With DFT (r2SCAN), we obtain for CsCd(NO2)3 in No. 146 an elastic stiffness constant C11 of 53.8 GPa, an elastic stiffness constant C12 of 26.2 GPa, an elastic stiffness constant C13 of 25.7 GPa, an elastic stiffness constant C33 of 51.5 GPa, an elastic stiffness constant C44 of 16.1 GPa and an elastic stiffness constant C14 of 2.7 GPa.